Computed values

Formula & Symmetry & Method & Correction by AFQMC to the cohesive energy [eV per atom] \\
\hline
CuGaSnSe4 & I-4 & AFQMC on cohesion (against r²SCAN+rVV10) & -0.12 \\
AgAlTe2 & I-42d & AFQMC on cohesion (against r²SCAN+rVV10) & -0.12 \\
Al$_{2}$SbP & No. 122 & AFQMC on cohesion (against r²SCAN+rVV10) & -0.03 \\
BaSrNI & R-3m & AFQMC on cohesion (against r²SCAN+rVV10) & -0.20 \\
Tl$_{2}$SrC$_{2}$O$_{6}$ & No. 166 & AFQMC on cohesion (against r²SCAN) & -0.04 \\
BeSnP2 & I-42d & AFQMC on cohesion (against r²SCAN+rVV10) & -0.09 \\
elpasolite AlNaRb$_{2}$F$_{6}$ & No. 225 & AFQMC on cohesion (against r²SCAN) & 0.03 \\
cubic Rb2KInF6 & Fm-3m & AFQMC on cohesion (against r²SCAN) & 0.01 \\
BaS$_{3}$ & No. 113 & AFQMC on cohesion (against r²SCAN) & 0.04 \\
half-Heusler MgLiP & - & AFQMC on cohesion (against r²SCAN) & 0.02 \\
ZnMg$_{2}$As$_{2}$ & No. 156 & AFQMC on cohesion (against r²SCAN+rVV10) & -0.21 \\
GaBe$_{2}$CuS$_{4}$ & No. 121 & AFQMC on cohesion (against r²SCAN) & 0.01 \\
Rb$_{2}$SiI$_{6}$ & No. 225 & AFQMC on cohesion (against r²SCAN+rVV10) & 0.01 \\
Cd$_{2}$CaP$_{2}$ & No. 164 & AFQMC on cohesion (against r²SCAN) & -0.09 \\
CdZnSe2 & P-4m2 & AFQMC on cohesion (against r²SCAN+rVV10) & -0.16 \\
BaNb$_{2}$O$_{11}$P$_{2}$ & No. 166 & AFQMC on cohesion (against r²SCAN) & -0.01 \\
LiAs & P21/c & AFQMC on cohesion (against r²SCAN) & 0.05 \\
CaBeO2 & P3121 & AFQMC on cohesion (against r²SCAN) & -0.16 \\
CsNa2F3 & Immm & AFQMC on cohesion (against r²SCAN) & 0.02 \\
BaAg2S2 & P-3m1 & AFQMC on cohesion (against r²SCAN+rVV10) & -0.26 \\
Pt$_{3}$HgO$_{6}$ & No. 65 & AFQMC on cohesion (against r²SCAN) & -0.05 \\
MgGeO$_{3}$ ilmenite & - & AFQMC on cohesion (against r²SCAN) & 0.01 \\
AlYCO & No. 186 & AFQMC on cohesion (against r²SCAN) & 0.05 \\
AlGaMgS$_{4}$ & No. 82 & AFQMC on cohesion (against r²SCAN+rVV10) & -0.05 \\